At the r²SCAN+rVV10 level, P21/c ZrO2 with 6.25% of the cations replaced by Al, charge-balanced by O vacancies at 1.56% site concentration (εxx = εyy = -3% referred to the polar phase's (001) plane, this phase's own lowest-energy orientation, one SQS realization, Zr30Al2O63) shows an effective coordination number of Al of 5.3, a mean bond length of Al of 1.909 Å, an effective coordination number of Zr of 6.4, a mean bond length of Zr of 2.109 Å, an effective coordination number of O of 3.3 and a mean bond length of O of 2.095 Å.

At the r²SCAN+rVV10 level, AlN, layered hexagonal, buckling suppressed by constraint, La dopant on 8.33% of cation sites (epitaxial constraint: wurtzite-phase (0001), biaxial strain +2%, single quasirandom configuration, Al44La4N48) shows an effective coordination number of Al of 3.7, a mean bond length of Al of 1.872 Å, an effective coordination number of La of 4.4, a mean bond length of La of 2.288 Å, an effective coordination number of N of 3.5 and a mean bond length of N of 1.871 Å.